DFT results

r2SCAN ΔSCF predicts that a Nb dopant on a Mg site (Nb(Mg)) in periclase (MgO) (charge +3, atom: Mg with 6 O at 2.02 to 2.19 Å, 3.1 Å from the defect) (remark: such values missed their lab check, which had only other elements; the frozen core may make Mg's shifts 10 to 20% too large) has a core-level Mg 2p binding-energy shift (relative to the perfect crystal) of 1.30 eV, an initial-state part of the Mg 2p shift (relative to the perfect crystal) of 1.32 eV and a final-state (screening) part of the Mg 2p shift (relative to the perfect crystal) of -0.02 eV.